Calculated properties

formula & case & theory & remark & result \\
\hline
amorphous SiO2 with 4.1 OH per nm² & reaction O-H* + Ru(acac)2(CO)2 → O-Ru(acac)(CO)2* + Hacac (Ru(acac)2(CO)2 = bis(acetylacetonato)dicarbonylruthenium) at a full inhibitor layer of acetic acid (bound by AcOH + OH* → C2H3O2* + H2O; 3.4 per nm²), less one molecule per cell,, 1.45 nm² cell & rev-vdW-DF2//r²SCAN+rVV10 & not checked against measurements; one patch of a glass that a learned potential made; the slab has a lower form & apparent barrier (transition state vs. separated reactants) 0.57 eV; reaction barrier from the adsorbed state 1.47 eV; increase in TS energy caused by the inhibitor, relative to the uninhibited surface, each at its best site 0.70 eV; E(adsorbed products) − E(separated reactants) -0.16 eV; reaction energy from the separated reactants to the separated products 0.72 eV \\
a-Si$_3$N$_4$ surface bearing 4.3 NH$_2$ groups and 4.3 NH groups per nm² & reaction [C4H10N]H* + Hf(NMe2)4 → [C4H10N]Hf(NMe2)3* + HNMe2 (Hf(NMe2)4 = tetrakis(dimethylamido)hafnium) at a full inhibitor layer of butylamine (bound by BuNH2 → C4H11N*; 1.7 per nm²), less one molecule per cell,, simulation cell cross-section 1.16 nm² & r²SCAN+rVV10 & not checked against measurements; its edge-sharing tetrahedra may be unusually reactive; one patch of a glass that a learned potential made; the slab has a lower form & apparent barrier (transition state vs. separated reactants) -0.67 eV; reaction barrier from the adsorbed state 0.86 eV; E(adsorbed products) − E(separated reactants) -1.51 eV; reaction energy from the separated reactants to the separated products -0.03 eV \\
a-Al$_2$O$_3$ (7.2 OH/nm²) & reaction O-H* + SiHCl3 → O-SiCl3* + H2, simulation cell cross-section 1.11 nm² & HSE06-D3(BJ)//r²SCAN+rVV10 & r2SCAN+rVV10 missed its lab check on barriers; a higher saddle may lie on the way; one patch of a glass that a learned potential made; other bonds change too; the slab has a lower form & apparent barrier (transition state vs. separated reactants) -0.42 eV \\
clean ruthenium (0001) surface & reaction Ru(tmm)(CO)3 → Ru(tmm)(CO)3* (between the inhibitors; Ru(tmm)(CO)3 = tricarbonyl(trimethylenemethane)ruthenium) at a full inhibitor layer of 1,2,4-triazole (bound by triazole → C2H3N3*; 3.8 per nm²), less one molecule per cell,, simulation cell cross-section 1.57 nm² & r²SCAN+rVV10 & not checked against measurements; the inhibitors move aside, over an unknown barrier; the top may be a constrained point on the way into the layer & apparent barrier (transition state vs. separated reactants) -0.69 eV; reaction barrier from the adsorbed state 0.16 eV \\
clean (100) surface of TiN & reaction MoCl5 → MoCl4* + Cl* at a full inhibitor layer of CF3COOH (bound by CF3COOH → C2O2F3* + ½ H2; 5.6 per nm²), simulation cell cross-section 1.78 nm² & rev-vdW-DF2//r²SCAN+rVV10 & not checked against measurements; from a constrained structure, not a true saddle & apparent barrier (transition state vs. separated reactants) 2.76 eV; reaction barrier from the adsorbed state 3.05 eV; increase in TS energy caused by the inhibitor, relative to the uninhibited surface, each at its best site 7.59 eV \\
a-HfO$_2$ (6.7 OH/nm²) & reaction Hf(NMe2)4 → HfC8H24N4(H)* (in which the surface's O-H bond parts, with what it took from the surface in brackets; Hf(NMe2)4 = tetrakis(dimethylamido)hafnium) at a full inhibitor layer of trichloro(propyl)silane (bound by Si(nPr)Cl3 + H* → SiC3H7Cl2* + HCl; 2.5 per nm²), simulation cell cross-section 1.19 nm² & optB88-vdW//r²SCAN+rVV10 & not checked against measurements; one patch of a glass that a learned potential made & apparent barrier (transition state vs. separated reactants) -0.68 eV; reaction barrier from the adsorbed state 0.49 eV; increase in TS energy caused by the inhibitor, relative to the uninhibited surface, each at its best site 1.59 eV; E(adsorbed products) − E(separated reactants) -0.98 eV \\
bare W(110) & reaction SiH2I2 → SiH2I* + I* at a full inhibitor layer of butanethiol (bound by BuSH → C4H9* + S* + ½ H2; 2.7 per nm²), 1.48 nm² cell & optB88-vdW//r²SCAN+rVV10 & not checked against measurements; the inhibitors move aside, over an unknown barrier; the top may be a constrained point on the way into the layer & apparent barrier (transition state vs. separated reactants) 0.39 eV \\
bare Cu(111) & reaction HfCl4 → HfCl3* + Cl* at a full inhibitor layer of ethanethiol (bound by EtSH → C2H5S* + ½ H2; 6.1 per nm²), 1.48 nm² cell & r²SCAN+rVV10 & not checked against measurements; from a constrained structure, not a true saddle; includes a rearrangement of the surface; the inhibitors move aside, over an unknown barrier & apparent barrier (transition state vs. separated reactants) 0.44 eV; reaction barrier from the adsorbed state 0.76 eV; increase in TS energy caused by the inhibitor, relative to the uninhibited surface, each at its best site 1.55 eV \\